Computed values

With the RPA on formation and cohesion (on r2SCAN's orbitals), we obtain for La3AlO6 in Cmc21 a formation energy by the RPA of -3.58 eV per atom.
Calculations on MnNiSi$_2$ in P2$_1$/m with the RPA on formation and cohesion (on r2SCAN's orbitals) (remark: from α-Mn) yield a formation energy by the RPA of -0.262 eV per atom.